Simulation summary

hcp Pd
functional: SG4
density of states within about 0.2 eV of the Fermi level: 2.366 states/eV per atom
mean Fermi velocity: 2.516 10⁵ m/s

SnMg3Se4 in P4/mmm, on the lattice of Mg3SnS4
functional: DFT (r2SCAN)
remark: without LO-TO splitting
top optical phonon: 327 cm-1

ZrGeO4 in Cmmm
functional: DFT-PBEsol
lowest optical phonon at the zone centre (negative if imaginary): 122.9 cm⁻¹
mean electronic relative permittivity: 4.936
long-wavelength refractive index (mean over directions): 2.222

ZrHf2C2N in I4mm
functional: hybrid DFT (HSE06)
calculated band gap: 0.0 eV

RuIrCaSi2 in I-4m2, on the lattice of CaIrRuGe2
functional: DFT (LDA)
density of states within about 0.2 eV of the Fermi level: 0.475 states/eV per atom

Zn5CdSTe4Se in Cm
functional: PET-OMAD-S (machine-learned potential)
bulk modulus: 52 GPa

KAuO2 in Cmcm
functional: SevenNet-0 (machine-learned potential)
energy of formation: -0.8 eV/atom

ordered Ba0.5Sr0.5AgTeF in P4mm
functional: PET-MAD-S 1.6 (machine-learned potential)
bulk modulus: 49 GPa

MnCdS2 in Pmm2
functional: PBEsol+DMFT
remark: not the ground state
calculated band gap: 1.8 eV
measured: Mn0.5Cd0.5S (alloy): optical gap = 2.24 eV (powder, direct-gap plot, (αhν)^2, diffuse reflectance Tauc plot)

MAX-phase AlHf2C
functional: DFT-PBEsol
remark: without LO-TO splitting
top optical phonon: 614 cm-1

Ga2CuLiSe4 in I-4
functional: PET-MAD-S 1.6 (machine-learned potential)
shear modulus (Hill average): 23.78 GPa
Young's modulus (Hill average): 61.63 GPa
elastic constant C11: 70.19 GPa
elastic constant C12: 38.68 GPa
elastic constant C13: 41.07 GPa
elastic constant C33: 70.62 GPa

BiYO2I2 in P4mm
functional: SevenNet-l3i5+D3(BJ) (machine-learned potential)
remark: without LO-TO splitting
top optical phonon: 464 cm-1